{"compound": "BaCoSi2", "space_group": "Pmmn", "method": "DFT-r2SCAN", "second-order elastic constant C44 [GPa]": 47.5, "second-order elastic constant C55 [GPa]": 5.2, "second-order elastic constant C66 [GPa]": 74.1}
{"compound": "RuNiS4", "space_group": "P21/c, No. 14", "method": "DFT-HSE06", "calculated smallest valence-to-conduction band separation at the same k-point [eV]": 1.82}